r2SCAN+D3(BJ) predicts that the (010) surface of SnGe3 (space group Imm2) (20.5 Å film, hydrogen-capped) has a N(E) within ~0.2 eV of E$_{F}$ of 0.023 states/eV per atom.
PBEsol predicts that Cs3RbSr4Sb4 (space group I4mm) has a K$_{0}$ of 16 GPa.